We ran r²SCAN+rVV10 on BaCa2Ir (Cmcm) and found that its average Bader volume per Ba atom is 36.2 Å3, its average Bader volume per Ca atom is 23.5 Å3 and its average Bader volume per Ir atom is 47.6 Å3.

When SrCa2Ga2Si2 (Immm) is calculated with DFT-r2SCAN, the bulk modulus B0 is 54 GPa.